Computed values

Calculations on a two-dimensional structure of stannic selenide (SnSe$_{2}$) with MACE-MPA-0+D3(BJ) (machine-learned potential) yield a formation energy of -0.31 eV/atom.
Calculations on a sheet of Bi2Se2Te with SevenNet-l3i5 (machine-learned potential) (remark: doubtful: it includes the strain energy of another functional's geometry) yield a formation energy of -0.30 eV/atom.
Calculations on a two-dimensional structure of moly disulfide (MoS$_{2}$) (two layers, parallel, S over S) with HSE03 yield an ionization potential of 6.03 eV.
With MACE-MPA-0 (machine-learned potential), we obtain for monoclinic PdRuNi$_{2}$Ge$_{2}$Si$_{2}$ (Pm) (1 + 1 superlattice) a volume of 13.9 Å³/atom.
With PBEsol, we obtain for orthorhombic TiVMo (Imma) a formation energy of 0.24 eV/atom.
With PBE+D3, we obtain for a sheet of Sb2Te3 (two layers, turned 180°, Te over Te) a calculated smallest direct gap of 0.749 eV.
With WC, we obtain for trigonal PdPtBiSn (P3m1) (1 + 1 superlattice) a calculated band gap of 0.00 eV.
With PBE, we obtain for hexagonal MgPtHgSi (P6$_{3}$mc) a volume of 18.3 Å³/atom.